DFT results

Q: What does r2SCAN molecular dynamics give for the recoil ejection of Cl from the surface of initially bare TiN(111), ending in Ti, then modified (N replaced by 3 Cl: 1.1 per nm²) (kick along the outward normal to the Cl atom, which has 3 Cl-Ti bonds to the surface and is outermost, 0.93 nm² cell at 0 K) (remark: not checked against measurements)?
A: The recoil energy threshold is 5.23 eV and the ratio of the recoil energy threshold to the removal energy with atoms held fixed is 1.04.

Task: estimate the PBE0-D3(BJ)/SMD//B3LYP-D4 with no outer waters result for the aqueous conversion of [Hg(C2H4NO2)2(H2O)2] (distorted octahedral, singlet, ligand bound by 2 amine N and 2 carboxyl O) to [Hg(C2H4NO2)2(H2O)] (seesaw, singlet, ligand bound by 2 amine N and 1 carboxyl O) (balanced by liquid water; ligand, in any protonation state: glycinate) (remark: not checked against measurements).
Answer: ΔG°(25 °C) -5.2 kJ/mol